Calculated properties

We ran r²SCAN+rVV10 on amorphous GeAsSe (atomic ratio Ge:As:Se = 40:26:34) (remark: a learned potential made the glass) and found that its density is 4.77 g/cm³.
We ran r²SCAN+rVV10 on amorphous Hf–La–Ti–O (25.2 at.% Hf, 7.3 at.% La, 2.1 at.% Ti and 65.5 at.% O) (remark: a learned potential made the glass) and found that its density is 8.36 g/cm³.
When amorphous Si–Al–O–N (21.1 at.% Si, 15.9 at.% Al, 56.7 at.% O and 6.3 at.% N) is calculated with r²SCAN+rVV10 (remark: a learned potential made the glass), the density is 2.70 g/cm³.
We ran r²SCAN+rVV10 on amorphous SbTe (remark: a learned potential made the glass) and found that its density is 5.914 g/cm³, its Young's modulus is 20.682 GPa, its mean coordination is 2.692, its mean bond length is 2.900 Å and its formation energy is 0.029 eV/atom.
We ran r²SCAN+rVV10 on amorphous Hf–Ti–Al–Si–O (19.4 at.% Hf, 8.1 at.% Ti, 3.7 at.% Al, 2.7 at.% Si and 66 at.% O) (remark: a learned potential made the glass) and found that its density is 7.045 g/cm³, its Young's modulus is 130.304 GPa, its mean coordination of the cations is 5.868, its mean bond length is 2.020 Å and its formation energy is -3.499 eV/atom.
When amorphous Nb–Ta–Ga–Ti–O (20 at.% Nb, 4.2 at.% Ta, 3 at.% Ga, 2.7 at.% Ti and 70.2 at.% O) is calculated with r²SCAN+rVV10 (remark: a learned potential made the glass), the density is 4.560 g/cm³, the Young's modulus is 71.206 GPa, the mean coordination of the cations is 5.489, the mean bond length is 1.949 Å and the formation energy is -2.827 eV/atom.
When amorphous Ti61La31Si8 oxide is calculated with r²SCAN+rVV10 (remark: a learned potential made the glass), the density is 4.638 g/cm³, the Young's modulus is 99.563 GPa, the mean coordination of the cations is 5.971, the mean bond length is 2.138 Å and the formation energy is -3.472 eV/atom.
When amorphous GeSbTeSe (atomic ratio Ge:Sb:Te:Se = 10:11:12:67) is calculated with r²SCAN+rVV10 (remark: a learned potential made the glass), the density is 4.73 g/cm³.
We ran r²SCAN+rVV10 on amorphous GeSbTeSe (atomic ratio Ge:Sb:Te:Se = 14:49:17:20) (remark: a learned potential made the glass) and found that its density is 5.713 g/cm³, its Young's modulus is 26.988 GPa, its mean coordination is 2.930, its mean bond length is 2.763 Å and its formation energy is 0.008 eV/atom.
When amorphous Si–Ca–O–N (33.4 at.% Si, 4.1 at.% Ca, 45.6 at.% O and 16.9 at.% N) is calculated with r²SCAN+rVV10 (remark: a learned potential made the glass), the density is 2.574 g/cm³, the Young's modulus is 103.446 GPa, the mean coordination of the cations is 4.185, the mean bond length is 1.785 Å and the formation energy is -2.432 eV/atom.
We ran r²SCAN+rVV10 on amorphous Hf29.3Ti4O66.7 (remark: a learned potential made the glass) and found that its density is 8.94 g/cm³.
When amorphous CoP (atomic ratio Co:P = 81:19) is calculated with r2SCAN (remark: a learned potential made the glass; some cells are partly ordered), the density is 8.16 g/cm³.
When amorphous Si–Ca–O–N (22.5 at.% Si, 21.6 at.% Ca, 34.1 at.% O and 21.8 at.% N) is calculated with r²SCAN+rVV10 (remark: a learned potential made the glass), the density is 2.95 g/cm³.
When amorphous Al46Hf32Mg22 oxide is calculated with r²SCAN+rVV10 (remark: a learned potential made the glass), the density is 5.563 g/cm³, the Young's modulus is 140.197 GPa, the mean coordination of the cations is 5.136, the mean bond length is 1.965 Å and the formation energy is -3.351 eV/atom.
When amorphous Si–La–Al–O–N (28.9 at.% Si, 8.7 at.% La, 3.7 at.% Al, 23.5 at.% O and 35.2 at.% N) is calculated with r²SCAN+rVV10 (remark: a learned potential made the glass), the density is 3.869 g/cm³, the Young's modulus is 134.672 GPa, the mean coordination of the cations is 4.565, the mean bond length is 1.991 Å and the formation energy is -1.986 eV/atom.
When amorphous Sb51Ge17Se26Te6 is calculated with r²SCAN+rVV10 (remark: a learned potential made the glass), the density is 5.65 g/cm³.